Computed values

formula, symmetry, case, method, magnetic moment [μB per atom]
ThCr2Si2-type BaCo2As2, I4/mmm, spins ferromagnetic, LDA, 0.19